- bare (100) face of TiN, HfCl4 adsorbed on a full inhibitor layer of 3-hexyne (bound by hexyne → C6H9* + ½ H2; 2.8 per nm²), 1.78 nm² periodic slab model: r2SCAN+rVV10 (remark: its electronic state is in doubt) shortest distance from the molecule's Hf to an inhibitor's H 2.48 Å, height of the precursor's Hf above the undisturbed layer's top heavy atom 1.6 Å, net Bader charge of the adsorbed molecule -0.02 e
- bare Cu(111), tetrakis(dimethylamido)hafnium adsorbed on a full inhibitor layer of thiophene (bound by thiophene → C4H3S* + ½ H2; 4.7 per nm²), 1.48 nm² cell: r2SCAN+rVV10 shortest distance from the molecule's Hf to an inhibitor's H 3.35 Å, height of the precursor's Hf above the undisturbed layer's top heavy atom 3.7 Å, net Bader charge of the adsorbed molecule 0.00 e
- bare W(110), (cyclopentadienyl)tris(dimethylamido)hafnium adsorbed on a full inhibitor layer of 1,3-dimethylimidazol-2-ylidene (bound by IMe → C5H7N2* + ½ H2; 3.4 per nm²), 1.48 nm² cell: r2SCAN+rVV10 shortest distance from the molecule's Hf to an inhibitor's H 3.17 Å, height of the precursor's Hf above the undisturbed layer's top heavy atom 3.0 Å, net Bader charge of the adsorbed molecule 0.00 e
- clean Ru(0001) surface, tetrakis(dimethylamido)hafnium adsorbed on a full inhibitor layer of butanal (bound by butanal → C4H7O* + ½ H2; 3.8 per nm²), 1.57 nm² periodic slab model: r2SCAN+rVV10 shortest distance from the molecule's Hf to an inhibitor's H 3.22 Å, height of the precursor's Hf above the undisturbed layer's top heavy atom 2.7 Å, net Bader charge of the adsorbed molecule 0.02 e
- amorphous HfO<sub>2</sub> with 6.7 OH/nm², (cyclopentadienyl)tris(dimethylamido)hafnium adsorbed on a full inhibitor layer of pivalic acid (bound by tBuCOOH + OH* → C5H9O2* + H2O; 3.3 per nm²), 1.19 nm² periodic slab model: r2SCAN+rVV10 (remark: one patch of a glass that a learned potential made) shortest distance from the molecule's Hf to an inhibitor's H 3.46 Å, height of the precursor's Hf above the undisturbed layer's top heavy atom 2.3 Å, net Bader charge of the adsorbed molecule 0.01 e
- clean Mo(110) surface, tetrakis(dimethylamido)hafnium adsorbed on a full inhibitor layer of trimethoxy(propyl)silane (bound by Si(nPr)(OMe)3 → SiC5H13O2* + CH2O* + ½ H2; 2.0 per nm²), 1.54 nm² periodic slab model: r2SCAN+rVV10 shortest distance from the molecule's Hf to an inhibitor's H 2.91 Å, height of the precursor's Hf above the undisturbed layer's top heavy atom 2.0 Å, net Bader charge of the adsorbed molecule 0.02 e
- hydroxylated m-ZrO<sub>2</sub>(-111) surface (4.5 bridging OH/nm²), HfCl4 adsorbed on a full inhibitor layer of (dimethylamino)trimethylsilane (bound by SiMe3(NMe2) + H* → SiC3H9* + C2H7N; 3.0 per nm²), 1.33 nm² periodic slab model: r2SCAN+rVV10 shortest distance from the molecule's Hf to an inhibitor's H 3.10 Å, height of the precursor's Hf above the undisturbed layer's top heavy atom 2.8 Å, net Bader charge of the adsorbed molecule 0.00 e
- clean Co(0001) surface, tetrakis(dimethylamido)hafnium adsorbed on a full inhibitor layer of ethanol (bound by EtOH → C2H5O* + ½ H2; 5.4 per nm²), 1.47 nm² periodic slab model: r2SCAN+rVV10 shortest distance from the molecule's Hf to an inhibitor's H 3.33 Å, height of the precursor's Hf above the undisturbed layer's top heavy atom 3.9 Å, net Bader charge of the adsorbed molecule 0.01 e
- Cu<sub>2</sub>O(100) with 5.6 bridging OH/nm² (model of native copper oxide), HfCl4 adsorbed on a full inhibitor layer of butylphosphonic acid (bound by BuPO3H2 + OH* → PC4H10O3* + H2O; 5.6 per nm²), 1.43 nm² periodic slab model: r2SCAN+rVV10 shortest distance from the molecule's Hf to an inhibitor's H 2.82 Å, height of the precursor's Hf above the undisturbed layer's top heavy atom 3.4 Å, net Bader charge of the adsorbed molecule 0.00 e
- β-Si3N4(0001) with 6.0 OH and 6.0 NH per nm², HfCl4 adsorbed on a full inhibitor layer of (dimethylamino)trimethylsilane (bound by SiMe3(NMe2) + H* → SiC3H9* + C2H7N; 2.0 per nm²), 1.50 nm² cell: r2SCAN+rVV10 (remark: the slab has a lower form) shortest distance from the molecule's Hf to an inhibitor's H 3.37 Å, height of the precursor's Hf above the undisturbed layer's top heavy atom 2.7 Å, net Bader charge of the adsorbed molecule 0.00 e
- wurtzite-structure (B4) CoO(0001) with 5.7 bridging OH per nm², standing in for the native oxide of cobalt, tetrakis(dimethylamido)hafnium adsorbed on a full inhibitor layer of butanethiol (bound by BuSH + OH* → C4H9S* + H2O; 5.7 per nm²), less one molecule per cell,, 1.40 nm² periodic slab model: r2SCAN+rVV10 shortest distance from the molecule's Hf to an inhibitor's H 3.41 Å, height of the precursor's Hf above the undisturbed layer's top heavy atom 3.3 Å, net Bader charge of the adsorbed molecule 0.02 e
- bare C54-TiSi2(001), tetrakis(dimethylamido)hafnium adsorbed on a full inhibitor layer of bis(dimethylamino)dimethylsilane (bound by SiMe2(NMe2)2 → SiC4H12N* + C2H6N*; 1.3 per nm²), 1.57 nm² cell: r2SCAN+rVV10 (remark: the slab has a lower form) shortest distance from the molecule's Hf to an inhibitor's H 3.13 Å, height of the precursor's Hf above the undisturbed layer's top heavy atom 3.5 Å
- model ruthenium native oxide, disordered RuO<sub>2</sub> on Ru(0001), OH density 3.8 per nm², HfCl4 adsorbed on a full inhibitor layer of (dimethylamino)trimethylsilane (bound by SiMe3(NMe2) + H* → SiC3H9* + C2H7N; 2.5 per nm²), 1.57 nm² periodic slab model: r2SCAN+rVV10 (remark: one patch of a glass that a learned potential made) shortest distance from the molecule's Hf to an inhibitor's H 3.17 Å, height of the precursor's Hf above the undisturbed layer's top heavy atom 2.0 Å, net Bader charge of the adsorbed molecule 0.00 e
- amorphous Al<sub>2</sub>O<sub>3</sub> with 7.2 OH/nm², HfCl4 adsorbed on a full inhibitor layer of aniline (bound by aniline + OH* → C6H6N* + H2O; 4.5 per nm²), 1.11 nm² periodic slab model: r2SCAN+rVV10 (remark: one patch of a glass that a learned potential made; the slab has a lower form) shortest distance from the molecule's Hf to an inhibitor's H 3.16 Å, height of the precursor's Hf above the undisturbed layer's top heavy atom 3.1 Å, net Bader charge of the adsorbed molecule 0.00 e
- clean Pt(111) surface, HfCl4 adsorbed on a full inhibitor layer of 3-hexyne (bound by hexyne → C6H9* + ½ H2; 3.0 per nm²), 1.67 nm² periodic slab model: r2SCAN+rVV10 shortest distance from the molecule's Hf to an inhibitor's H 3.28 Å, height of the precursor's Hf above the undisturbed layer's top heavy atom 2.1 Å, net Bader charge of the adsorbed molecule 0.00 e